Computed values

1. Mn2FeCo2IrAl2 (P-4m2): r2SCAN electrons per atom (filled shells, Ir 5d) 8.2, band centre from the Fermi level (filled shells, Ir 5d) -3.36 eV, electrons per atom (filled shells, Al 3p) 2.6, band centre from the Fermi level (filled shells, Al 3p) -3.77 eV
2. LaMg2CrH8 (P-3m1): r2SCAN net moment 0.00 μB/atom
3. IrFe₄Ti₅ (P4/mmm): r2SCAN net spin moment (with spin-orbit coupling) 1.85 μB per formula unit
4. C₈H₃ClN₃OS₄ (Pna2₁): r²SCAN+rVV10 plasma frequency 0.43 eV, rms Fermi velocity 0.86 ×10⁵ m/s, resistivity times mean free path 261 ×10⁻¹⁶ Ω m², lowest plasma frequency 0.33 eV, highest plasma frequency 0.47 eV, resistivity times mean free path along best axis 191 ×10⁻¹⁶ Ω m²
5. ZnScY (P4/nmm): r2SCAN shear modulus 30.3 GPa, Young's modulus 78.0 GPa, Poisson ratio 0.29, density 4.61 g/cm³, hydrostatic bulk modulus 60.1 GPa, universal anisotropy index 0.45
6. SnTaRu₂ (I4/mmm): r2SCAN permittivity at 633 nm (ε1) 25, permittivity at 633 nm (ε2) 11
7. AgRu₂Sc₃ (P4/mmm): r2SCAN width of hyperbolic range 0.00 eV, mean interband ε2 from 800 to 2500 nm 32
8. CuKRbF₄ (Cmcm): r²SCAN+U energy of formation -2.56 eV/atom
9. MnRb₃H₅ (I4/mcm): r²SCAN shifted to the HSE06 gap onset of direct absorption at 1 per μm 4.02 eV, theoretical onset above band gap 0.18 eV, onset of direct absorption at 10 per μm 4.22 eV, direct absorption at 589 nm 0.00 per μm, efficiency of an ideal solar cell 0.5 μm thick by direct absorption 0.1 %
10. FrCr5Te8 (C2/m): r²SCAN+rVV10 states at the Fermi level per eV per atom of its element (Cr 3d) 0.20, states at the Fermi level per eV per atom of its element (Te 5s) 0.010, states at the Fermi level per eV per atom of its element (Te 5p) 0.21
11. AlGa₇Sb₈ (F4̄3m): r²SCAN+rVV10 mean Bader charge (Ga) 0.37 e, mean Bader charge (Al) 1.81 e, mean Bader charge (Sb) -0.55 e
12. C3H2F3N (P212121): r²SCAN+rVV10 electrons per atom (filled shells, F 2p) 5.3, band centre from the valence band top (filled shells, F 2p) -4.25 eV